Computed values

According to HSE06 + SOC, BCa3N3 in P4/mmm has a undoped conductivity over relaxation time (a, 600 K) of 2e-05 ×10¹⁸ per Ω m s and a undoped conductivity over relaxation time (c, 600 K) of 1.6e-05 ×10¹⁸ per Ω m s.